Computed values

* Cu$_2$BeSiS$_4$ (space group #121), free holes: HSE06 + spin-orbit coupling Seebeck coefficient at 900 K (doping 1e+18 per cm³) 730 μV/K, Seebeck coefficient at 900 K (doping 1e+19 per cm³) 532 μV/K, Seebeck coefficient at 900 K (doping 1e+20 per cm³) 338 μV/K, Seebeck coefficient at 900 K (doping 1e+21 per cm³) 171 μV/K
* Sr2ZnF6 (space group Cmce), holes: HSE06 + spin-orbit coupling (remark: The holes are so heavy that they may hop rather than move in bands, which the calculation assumes) Seebeck coefficient at 900 K (doping 1e+18 per cm³) 859 μV/K, Seebeck coefficient at 900 K (doping 1e+19 per cm³) 661 μV/K, Seebeck coefficient at 900 K (doping 1e+20 per cm³) 462 μV/K, Seebeck coefficient at 900 K (doping 1e+21 per cm³) 262 μV/K
* Ba$_4$BiInO$_8$ (space group #65), conduction-band electrons: HSE06 + spin-orbit coupling Seebeck coefficient at 900 K (doping 1e+18 per cm³) -560 μV/K, Seebeck coefficient at 900 K (doping 1e+19 per cm³) -363 μV/K, Seebeck coefficient at 900 K (doping 1e+20 per cm³) -181 μV/K, Seebeck coefficient at 900 K (doping 1e+21 per cm³) -67 μV/K
* wurtzite InP (space group P63mc), electrons: r²SCAN + spin-orbit coupling Seebeck coefficient at 900 K (doping 1e+18 per cm³) -349 μV/K, Seebeck coefficient at 900 K (doping 1e+19 per cm³) -177 μV/K, Seebeck coefficient at 900 K (doping 1e+20 per cm³) -120 μV/K
* ErBi$_2$O$_4$Br (space group #123), conduction-band electrons: r²SCAN + spin-orbit coupling Seebeck coefficient at 900 K (doping 1e+18 per cm³) -486 μV/K, Seebeck coefficient at 900 K (doping 1e+19 per cm³) -291 μV/K, Seebeck coefficient at 900 K (doping 1e+20 per cm³) -121 μV/K
* Ba$_2$InAsS$_5$ (space group #36), conduction-band electrons: HSE06 + spin-orbit coupling Seebeck coefficient at 900 K (doping 1e+18 per cm³) -673 μV/K, Seebeck coefficient at 900 K (doping 1e+19 per cm³) -475 μV/K, Seebeck coefficient at 900 K (doping 1e+20 per cm³) -276 μV/K, Seebeck coefficient at 900 K (doping 1e+21 per cm³) -77 μV/K
* BiSiTe3 (space group P-31m), holes: HSE06 + spin-orbit coupling Seebeck coefficient at 900 K (doping 1e+18 per cm³) -40 μV/K, Seebeck coefficient at 900 K (doping 1e+19 per cm³) 282 μV/K, Seebeck coefficient at 900 K (doping 1e+20 per cm³) 231 μV/K, Seebeck coefficient at 900 K (doping 1e+21 per cm³) 95 μV/K
* skutterudite IrP3 (space group Im-3), holes: HSE06 + spin-orbit coupling Seebeck coefficient at 900 K (doping 1e+18 per cm³) 349 μV/K, Seebeck coefficient at 900 K (doping 1e+19 per cm³) 222 μV/K, Seebeck coefficient at 900 K (doping 1e+20 per cm³) 80 μV/K
* CdBeTe2 (space group Cm), holes: r²SCAN + spin-orbit coupling Seebeck coefficient at 900 K (doping 1e+18 per cm³) 584 μV/K, Seebeck coefficient at 900 K (doping 1e+19 per cm³) 389 μV/K, Seebeck coefficient at 900 K (doping 1e+20 per cm³) 213 μV/K, Seebeck coefficient at 900 K (doping 1e+21 per cm³) 89 μV/K
* cubic cesium strontium chloride, conduction-band electrons: r²SCAN + spin-orbit coupling Seebeck coefficient at 900 K (doping 1e+18 per cm³) -526 μV/K, Seebeck coefficient at 900 K (doping 1e+19 per cm³) -330 μV/K, Seebeck coefficient at 900 K (doping 1e+20 per cm³) -150 μV/K
* LiErS$_2$ (space group #166), free holes: r²SCAN + spin-orbit coupling Seebeck coefficient at 900 K (doping 1e+18 per cm³) 719 μV/K, Seebeck coefficient at 900 K (doping 1e+19 per cm³) 521 μV/K, Seebeck coefficient at 900 K (doping 1e+20 per cm³) 326 μV/K, Seebeck coefficient at 900 K (doping 1e+21 per cm³) 155 μV/K
* Li7TaO6 (space group R3), holes: HSE06 + spin-orbit coupling Seebeck coefficient at 900 K (doping 1e+18 per cm³) 825 μV/K, Seebeck coefficient at 900 K (doping 1e+19 per cm³) 626 μV/K, Seebeck coefficient at 900 K (doping 1e+20 per cm³) 430 μV/K, Seebeck coefficient at 900 K (doping 1e+21 per cm³) 244 μV/K
* AsTeSe (space group #12), free holes: r²SCAN + spin-orbit coupling (remark: The undoped crystal's own electrons and holes change the coefficient by 10 μV/K or more up to 10¹⁹ per cm³ at 600 K and up to 10¹⁹ at 900 K, and the second set's often at heavier doping and lower temperature too. Those values hang on the gap, and on giving electrons and holes the same relaxation time. r2SCAN usually makes a gap too narrow. HSE06 gives these bands a gap of 0.43 eV) Seebeck coefficient at 900 K (doping 1e+18 per cm³) 87 μV/K, Seebeck coefficient at 900 K (doping 1e+19 per cm³) 164 μV/K, Seebeck coefficient at 900 K (doping 1e+20 per cm³) 228 μV/K, Seebeck coefficient at 900 K (doping 1e+21 per cm³) 83 μV/K
* double perovskite Cs2NaBiF6, negative charge carriers (e⁻): r²SCAN + spin-orbit coupling Seebeck coefficient at 900 K (doping 1e+18 per cm³) -722 μV/K, Seebeck coefficient at 900 K (doping 1e+19 per cm³) -523 μV/K, Seebeck coefficient at 900 K (doping 1e+20 per cm³) -326 μV/K, Seebeck coefficient at 900 K (doping 1e+21 per cm³) -136 μV/K
* Ba$_2$SrO$_3$ (space group #164), free holes: r²SCAN + spin-orbit coupling Seebeck coefficient at 900 K (doping 1e+18 per cm³) 880 μV/K, Seebeck coefficient at 900 K (doping 1e+19 per cm³) 682 μV/K, Seebeck coefficient at 900 K (doping 1e+20 per cm³) 484 μV/K, Seebeck coefficient at 900 K (doping 1e+21 per cm³) 289 μV/K
* TbAgSe$_2$ (space group #109), free holes: r²SCAN + spin-orbit coupling (remark: The undoped crystal's own electrons and holes change the coefficient by 10 μV/K or more up to 10¹⁸ per cm³ at 900 K, and the second set's often at heavier doping and lower temperature too. Those values hang on the gap, and on giving electrons and holes the same relaxation time. r2SCAN usually makes a gap too narrow. In the DFT code and without spin-orbit coupling, HSE06 gives these bands a gap of 1.43 eV) Seebeck coefficient at 900 K (doping 1e+18 per cm³) 627 μV/K, Seebeck coefficient at 900 K (doping 1e+19 per cm³) 476 μV/K, Seebeck coefficient at 900 K (doping 1e+20 per cm³) 279 μV/K, Seebeck coefficient at 900 K (doping 1e+21 per cm³) 92 μV/K
* rhenium ditelluride (space group #2), conduction-band electrons: r²SCAN + spin-orbit coupling (remark: The undoped crystal's own electrons and holes change the coefficient by 10 μV/K or more up to 10¹⁹ per cm³ at 600 K and up to 10²⁰ at 900 K, and the second set's often at heavier doping and lower temperature too. Those values, of which some even have their sign reversed, hang on the gap, and on giving electrons and holes the same relaxation time. r2SCAN usually makes a gap too narrow. HSE06 gives these bands a gap of 0.81 eV) Seebeck coefficient at 900 K (doping 1e+18 per cm³) 113 μV/K, Seebeck coefficient at 900 K (doping 1e+19 per cm³) 19 μV/K, Seebeck coefficient at 900 K (doping 1e+20 per cm³) -284 μV/K, Seebeck coefficient at 900 K (doping 1e+21 per cm³) -141 μV/K
* SrY$_2$Si$_2$S$_8$ (space group #9), conduction-band electrons: r²SCAN + spin-orbit coupling (remark: The electrons are so heavy that they may hop rather than move in bands, which the calculation assumes) Seebeck coefficient at 900 K (doping 1e+18 per cm³) -767 μV/K, Seebeck coefficient at 900 K (doping 1e+19 per cm³) -569 μV/K, Seebeck coefficient at 900 K (doping 1e+20 per cm³) -370 μV/K, Seebeck coefficient at 900 K (doping 1e+21 per cm³) -170 μV/K
* rhombohedral silver bismuth selenide, free holes: HSE06 + spin-orbit coupling Seebeck coefficient at 900 K (doping 1e+18 per cm³) 145 μV/K, Seebeck coefficient at 900 K (doping 1e+19 per cm³) 285 μV/K, Seebeck coefficient at 900 K (doping 1e+20 per cm³) 324 μV/K, Seebeck coefficient at 900 K (doping 1e+21 per cm³) 146 μV/K
* ordered Mg$_{0.5}$Cd$_{0.5}$S (space group #156), conduction-band electrons: HSE06 + spin-orbit coupling Seebeck coefficient at 900 K (doping 1e+18 per cm³) -446 μV/K, Seebeck coefficient at 900 K (doping 1e+19 per cm³) -253 μV/K, Seebeck coefficient at 900 K (doping 1e+20 per cm³) -95 μV/K
* Cs$_4$Mg$_3$H$_{10}$ (space group #64), free holes: HSE06 + spin-orbit coupling Seebeck coefficient at 900 K (doping 1e+18 per cm³) 768 μV/K, Seebeck coefficient at 900 K (doping 1e+19 per cm³) 570 μV/K, Seebeck coefficient at 900 K (doping 1e+20 per cm³) 372 μV/K, Seebeck coefficient at 900 K (doping 1e+21 per cm³) 175 μV/K
* BeSiSb2 (space group I-42d), electrons: HSE06 + spin-orbit coupling Seebeck coefficient at 900 K (doping 1e+18 per cm³) -334 μV/K, Seebeck coefficient at 900 K (doping 1e+19 per cm³) -398 μV/K, Seebeck coefficient at 900 K (doping 1e+20 per cm³) -222 μV/K, Seebeck coefficient at 900 K (doping 1e+21 per cm³) -104 μV/K
* PbBrCl (space group Pnma), electrons: HSE06 + spin-orbit coupling Seebeck coefficient at 900 K (doping 1e+18 per cm³) -783 μV/K, Seebeck coefficient at 900 K (doping 1e+19 per cm³) -585 μV/K, Seebeck coefficient at 900 K (doping 1e+20 per cm³) -387 μV/K, Seebeck coefficient at 900 K (doping 1e+21 per cm³) -192 μV/K
* Ba6HfO8 (space group Fm-3m), holes: r²SCAN + spin-orbit coupling Seebeck coefficient at 900 K (doping 1e+18 per cm³) 830 μV/K, Seebeck coefficient at 900 K (doping 1e+19 per cm³) 632 μV/K, Seebeck coefficient at 900 K (doping 1e+20 per cm³) 434 μV/K, Seebeck coefficient at 900 K (doping 1e+21 per cm³) 240 μV/K
* SrAu2SnSe4 (space group I222), holes: HSE06 + spin-orbit coupling Seebeck coefficient at 900 K (doping 1e+18 per cm³) 569 μV/K, Seebeck coefficient at 900 K (doping 1e+19 per cm³) 372 μV/K, Seebeck coefficient at 900 K (doping 1e+20 per cm³) 182 μV/K, Seebeck coefficient at 900 K (doping 1e+21 per cm³) 46 μV/K
* ordered Mg$_{0.5}$Cd$_{0.5}$Se (space group #160), conduction-band electrons: HSE06 + spin-orbit coupling Seebeck coefficient at 900 K (doping 1e+18 per cm³) -406 μV/K, Seebeck coefficient at 900 K (doping 1e+19 per cm³) -216 μV/K, Seebeck coefficient at 900 K (doping 1e+20 per cm³) -75 μV/K
* Cu4TiTe4 (space group I-42m), electrons: HSE06 + spin-orbit coupling Seebeck coefficient at 900 K (doping 1e+18 per cm³) -730 μV/K, Seebeck coefficient at 900 K (doping 1e+19 per cm³) -534 μV/K, Seebeck coefficient at 900 K (doping 1e+20 per cm³) -338 μV/K, Seebeck coefficient at 900 K (doping 1e+21 per cm³) -162 μV/K
* gallium niobate (space group #82), conduction-band electrons: r²SCAN + spin-orbit coupling Seebeck coefficient at 900 K (doping 1e+18 per cm³) -800 μV/K, Seebeck coefficient at 900 K (doping 1e+19 per cm³) -601 μV/K, Seebeck coefficient at 900 K (doping 1e+20 per cm³) -404 μV/K, Seebeck coefficient at 900 K (doping 1e+21 per cm³) -214 μV/K
* perovskite strontium hafnium sulfide (space group #62), conduction-band electrons: r²SCAN + spin-orbit coupling Seebeck coefficient at 900 K (doping 1e+18 per cm³) -693 μV/K, Seebeck coefficient at 900 K (doping 1e+19 per cm³) -495 μV/K, Seebeck coefficient at 900 K (doping 1e+20 per cm³) -300 μV/K, Seebeck coefficient at 900 K (doping 1e+21 per cm³) -118 μV/K
* Ag2CdSiSeS3 (space group Cm), holes: HSE06 + spin-orbit coupling Seebeck coefficient at 900 K (doping 1e+18 per cm³) 718 μV/K, Seebeck coefficient at 900 K (doping 1e+19 per cm³) 519 μV/K, Seebeck coefficient at 900 K (doping 1e+20 per cm³) 322 μV/K, Seebeck coefficient at 900 K (doping 1e+21 per cm³) 140 μV/K
* Sr$_5$Ge$_3$ (space group #140), free holes: r²SCAN + spin-orbit coupling (remark: The undoped crystal's own electrons and holes change the coefficient by 10 μV/K or more up to 10²¹ per cm³ at 300 K, up to 10²¹ at 600 K and up to 10²¹ at 900 K, and the second set's often at heavier doping and lower temperature too. Those values, of which some even have their sign reversed, hang on the overlap, and on giving electrons and holes the same relaxation time. r2SCAN can close a real gap. HSE06 gives these bands no gap) Seebeck coefficient at 900 K (doping 1e+18 per cm³) -10 μV/K, Seebeck coefficient at 900 K (doping 1e+19 per cm³) -9 μV/K, Seebeck coefficient at 900 K (doping 1e+20 per cm³) -6 μV/K, Seebeck coefficient at 900 K (doping 1e+21 per cm³) 14 μV/K
* AgAlSnTe4 (space group I-4), holes: r²SCAN + spin-orbit coupling (remark: The undoped crystal's own electrons and holes change the coefficient by 10 μV/K or more up to 10¹⁹ per cm³ at 900 K, and the second set's often at heavier doping and lower temperature too. Those values hang on the gap, and on giving electrons and holes the same relaxation time. r2SCAN usually makes a gap too narrow. HSE06 gives these bands a gap of 0.96 eV) Seebeck coefficient at 900 K (doping 1e+18 per cm³) 130 μV/K, Seebeck coefficient at 900 K (doping 1e+19 per cm³) 400 μV/K, Seebeck coefficient at 900 K (doping 1e+20 per cm³) 253 μV/K, Seebeck coefficient at 900 K (doping 1e+21 per cm³) 122 μV/K